Computed values

an O vacancy near the interface of monoclinic HfO2(001) on amorphous SiO2, 0.6 Å into the amorphous SiO2 from interface 1, total charge 0, reaction: the O vacancy + H2 → 2 H on its cations by HISS (remark: one path at one site in one model; not checked against measurements) -> energy of the initial state relative to the neutral site alone and H2 in the gas 1.88 eV, energy of the final state relative to the neutral site alone and H2 in the gas 0.18 eV